DFT (r2SCAN) predicts that Au₄In₂AlSn₃ (P3m1) has an electrons per atom (filled shells, Al 3p) of 2.0, a band centre from the Fermi level (filled shells, Al 3p) of -3.89 eV, an electrons per atom (filled shells, Sn 5s) of 1.6, a band centre from the Fermi level (filled shells, Sn 5s) of -7.09 eV, an electrons per atom (filled shells, Sn 5p) of 2.6 and a band centre from the Fermi level (filled shells, Sn 5p) of -3.50 eV. DFT (r2SCAN) predicts that Co₂NiAl₃ (P4/mmm) has an electrons per atom (filled shells, Co 3d) of 8.1, a band centre from the Fermi level (filled shells, Co 3d) of -2.07 eV, an electrons per atom (filled shells, Ni 3d) of 9.0, a band centre from the Fermi level (filled shells, Ni 3d) of -2.53 eV, an electrons per atom (filled shells, Al 3p) of 2.4 and a band centre from the Fermi level (filled shells, Al 3p) of -4.49 eV. DFT (r2SCAN) predicts that Zr₄PdPt (P4/mcc) has an electrons per atom (filled shells, Zr 4d) of 3.0, a band centre from the Fermi level (filled shells, Zr 4d) of -1.52 eV, an electrons per atom (filled shells, Pd 4d) of 9.2, a band centre from the Fermi level (filled shells, Pd 4d) of -3.95 eV, an electrons per atom (filled shells, Pt 5d) of 8.8 and a band centre from the Fermi level (filled shells, Pt 5d) of -4.25 eV. DFT (r2SCAN) gives Ta₈NbMo₂ (C2/m) an electrons per atom (filled shells, Ta 5d) of 4.0, a band centre from the Fermi level (filled shells, Ta 5d) of -1.85 eV, an electrons per atom (filled shells, Nb 4d) of 4.4, a band centre from the Fermi level (filled shells, Nb 4d) of -1.70 eV, an electrons per atom (filled shells, Mo 4d) of 5.4 and a band centre from the Fermi level (filled shells, Mo 4d) of -1.95 eV. DFT (r2SCAN) predicts that Cs₂HAsO₄·2H₂O (P2₁/c) has an electrons per atom (filled shells, Cs 5p) of 6.0, a band centre from the valence band top (filled shells, Cs 5p) of -5.94 eV, an electrons per atom (filled shells, H 1s) of 0.4, a band centre from the valence band top (filled shells, H 1s) of -6.21 eV, an electrons per atom (filled shells, As 4s) of 0.5 and a band centre from the valence band top (filled shells, As 4s) of -7.83 eV. DFT (r2SCAN) predicts that ScRu5Ga4 (P4/mmm) has an electrons per atom (filled shells, Sc 3d) of 1.8, a band centre from the Fermi level (filled shells, Sc 3d) of -1.89 eV, an electrons per atom (filled shells, Ru 4d) of 7.5, a band centre from the Fermi level (filled shells, Ru 4d) of -1.97 eV, an electrons per atom (filled shells, Ga 4s) of 1.0 and a band centre from the Fermi level (filled shells, Ga 4s) of -7.34 eV. DFT (r2SCAN) gives Sr₂RhAg₃Sn₄ (P4̄m2) an electrons per atom (filled shells, Rh 4d) of 8.6, a band centre from the Fermi level (filled shells, Rh 4d) of -2.08 eV, an electrons per atom (filled shells, Ag 4d) of 9.8, a band centre from the Fermi level (filled shells, Ag 4d) of -5.39 eV, an electrons per atom (filled shells, Sn 5s) of 1.6 and a band centre from the Fermi level (filled shells, Sn 5s) of -7.48 eV. DFT (r2SCAN) gives Pd₄Au₂Al (P1) an electrons per atom (filled shells, Pd 4d) of 9.4, a band centre from the Fermi level (filled shells, Pd 4d) of -2.65 eV, an electrons per atom (filled shells, Au 5d) of 9.7, a band centre from the Fermi level (filled shells, Au 5d) of -4.31 eV, an electrons per atom (filled shells, Al 3p) of 2.0 and a band centre from the Fermi level (filled shells, Al 3p) of -4.09 eV. r²SCAN+rVV10 predicts that C₄O₄N₄Cl₂ (P2₁/c) has an electrons per atom (filled shells, Cl 3p) of 4.9 and a band centre from the valence band top (filled shells, Cl 3p) of -3.69 eV. DFT (r2SCAN) gives Mg8NiCu2 (C2/m) an electrons per atom (filled shells, Ni 3d) of 9.2, a band centre from the Fermi level (filled shells, Ni 3d) of -1.48 eV, an electrons per atom (filled shells, Cu 3d) of 9.9 and a band centre from the Fermi level (filled shells, Cu 3d) of -3.22 eV. DFT (r2SCAN) gives LaPt4Al (Cmmm) an electrons per atom (filled shells, La 5d) of 2.0, a band centre from the Fermi level (filled shells, La 5d) of -3.39 eV, an electrons per atom (filled shells, La 4f) of 0.2, a band centre from the Fermi level (filled shells, La 4f) of -2.41 eV, an electrons per atom (filled shells, Pt 5d) of 9.0 and a band centre from the Fermi level (filled shells, Pt 5d) of -3.41 eV. DFT (r2SCAN) gives Ni4PdCu3 (P2/c) an electrons per atom (filled shells, Ni 3d) of 8.8, a band centre from the Fermi level (filled shells, Ni 3d) of -1.99 eV, an electrons per atom (filled shells, Pd 4d) of 9.4, a band centre from the Fermi level (filled shells, Pd 4d) of -3.47 eV, an electrons per atom (filled shells, Cu 3d) of 9.8 and a band centre from the Fermi level (filled shells, Cu 3d) of -2.86 eV. r²SCAN+rVV10 predicts that C₉H₁₅N₃O (P1̄) has an electrons per atom (filled shells, N 2p) of 3.5 and a band centre from the valence band top (filled shells, N 2p) of -4.53 eV. r²SCAN+rVV10 predicts that PtC₄N₂H₁₆Cl₆ (Immm) has an electrons per atom (filled shells, C 2p) of 3.2, a band centre from the valence band top (filled shells, C 2p) of -4.35 eV, an electrons per atom (filled shells, Cl 3p) of 5.4 and a band centre from the valence band top (filled shells, Cl 3p) of -1.45 eV. DFT (r2SCAN) predicts that AgZrVO₅ (C2/c) has an electrons per atom (filled shells, O 2p) of 4.9 and a band centre from the valence band top (filled shells, O 2p) of -3.13 eV. DFT (r2SCAN) predicts that TiVRuSn (F4̄3m) has an electrons per atom (filled shells, Sn 5s) of 1.3, a band centre from the Fermi level (filled shells, Sn 5s) of -9.09 eV, an electrons per atom (filled shells, Sn 5p) of 3.1 and a band centre from the Fermi level (filled shells, Sn 5p) of -4.13 eV. r²SCAN+rVV10 predicts that Rb2GeCl5F (I4mm) has an electrons per atom (filled shells, Cl 3p) of 5.5, a band centre from the valence band top (filled shells, Cl 3p) of -1.45 eV, an electrons per atom (filled shells, F 2p) of 5.6 and a band centre from the valence band top (filled shells, F 2p) of -3.22 eV. DFT (r2SCAN) gives Ba₃Pd₄Zn₄ (I4̄3m) an electrons per atom (filled shells, Ba 5p) of 6.0, a band centre from the Fermi level (filled shells, Ba 5p) of -14.03 eV, an electrons per atom (filled shells, Pd 4d) of 9.6, a band centre from the Fermi level (filled shells, Pd 4d) of -2.87 eV, an electrons per atom (filled shells, Zn 3d) of 10 and a band centre from the Fermi level (filled shells, Zn 3d) of -7.25 eV. r²SCAN+rVV10 predicts that Tl₂SnTeO₆ (P3̄1c) has an electrons per atom (filled shells, O 2p) of 5.0 and a band centre from the valence band top (filled shells, O 2p) of -3.37 eV. r²SCAN+rVV10 gives Ba₃Ge₂Bi₃ (C2/m) an electrons per atom (filled shells, Ba 5p) of 6.0, a band centre from the Fermi level (filled shells, Ba 5p) of -13.87 eV, an electrons per atom (filled shells, Ge 4s) of 1.6, a band centre from the Fermi level (filled shells, Ge 4s) of -8.09 eV, an electrons per atom (filled shells, Ge 4p) of 3.1 and an electrons per atom (filled shells, Bi 6s) of 1.8. DFT (r2SCAN) predicts that double perovskite Sr2AlTaO6 (Fm-3m) has an electrons per atom (filled shells, Al 3p) of 0.7, a band centre from the valence band top (filled shells, Al 3p) of -4.14 eV, an electrons per atom (filled shells, Ta 5d) of 2.5, a band centre from the valence band top (filled shells, Ta 5d) of -3.85 eV, an electrons per atom (filled shells, O 2p) of 5.1 and a band centre from the valence band top (filled shells, O 2p) of -2.35 eV. DFT (r2SCAN) predicts that BaMn₂Ga₉ (P6/mmm) has an electrons per atom (filled shells, Ga 4p) of 2.1 and a band centre from the Fermi level (filled shells, Ga 4p) of -3.48 eV. r²SCAN+rVV10 predicts that Cs₂NbBr₅Cl (I4mm) has an electrons per atom (filled shells, Cs 5p) of 6.0, a band centre from the valence band top (filled shells, Cs 5p) of -8.08 eV, an electrons per atom (filled shells, Nb 4d) of 3.6, an electrons per atom (filled shells, Br 4p) of 5.4, a band centre from the valence band top (filled shells, Br 4p) of -2.97 eV and an electrons per atom (filled shells, Cl 3p) of 5.4. r²SCAN+rVV10 predicts that NaZn₂AlSe₄ (I4̄2m) has an electrons per atom (filled shells, Zn 3d) of 10, a band centre from the valence band top (filled shells, Zn 3d) of -6.15 eV, an electrons per atom (filled shells, Al 3p) of 1.7, an electrons per atom (filled shells, Se 4p) of 5.0 and a band centre from the valence band top (filled shells, Se 4p) of -1.93 eV.